Calculated properties

With LDA, we obtain for ScSbSe2Te (space group R3m, rhombohedral) a lowest optical phonon at the zone centre (negative if imaginary) of 52.49 cm⁻¹.
With r²SCAN, we obtain for GaAlNSb (space group Pmm2, orthorhombic) a lowest optical phonon at the zone centre (negative if imaginary) of 100.5 cm⁻¹.
Calculations on W2SeTe3 (space group P3m1) (+1.2% biaxial strain in the (0001) plane) with rVV10 yield a lowest optical phonon at the zone centre (negative if imaginary) of 20.64 cm⁻¹.
Calculations on B2AsSb (space group P-4m2, tetragonal) (-1% biaxial strain in the (001) plane) with WC yield a lowest optical phonon at the zone centre (negative if imaginary) of 152.3 cm⁻¹.
With GGA-PBE, we obtain for a free-standing 2D crystal of ordered W0.5Mo0.5S2 (+1% biaxial strain in its plane) a lowest optical phonon at the zone centre (negative if imaginary) of 138.2 cm⁻¹.
Calculations on SiS2 (space group P4_2/nmc, tetragonal) (on the lattice of GeS2) with PET-MAD-S 1.6+D3(BJ) (machine-learned potential) yield a lowest optical phonon at the zone centre (negative if imaginary) of 38.56 cm⁻¹.
With PET-OMAD-S (machine-learned potential), we obtain for ZnSiN2 (space group P-6m2, hexagonal) a lowest optical phonon at the zone centre (negative if imaginary) of -395.9 cm⁻¹.
Calculations on MoSiAs (space group P4/nmm, tetragonal) with AM05 yield a lowest optical phonon at the zone centre (negative if imaginary) of 130.2 cm⁻¹.
Calculations on ZrAl (space group P4/mmm) with r²SCAN yield a lowest optical phonon at the zone centre (negative if imaginary) of 243.2 cm⁻¹.
Calculations on intermetallic AgCu2Al (space group P-6m2, hexagonal) with EAM (force field) yield a lowest optical phonon at the zone centre (negative if imaginary) of 60.30 cm⁻¹.
With PET-MAD-S 1.6+D3(BJ) (machine-learned potential), we obtain for hafnium tin oxide (HfSnO4) (space group Cmmm, orthorhombic) (+2.4% uniaxial strain along [001], other dimensions held) a lowest optical phonon at the zone centre (negative if imaginary) of 117.2 cm⁻¹.
With GGA-PBE, we obtain for GaAlNP (space group R3m, rhombohedral) (at 10 GPa) a lowest optical phonon at the zone centre (negative if imaginary) of 111.6 cm⁻¹.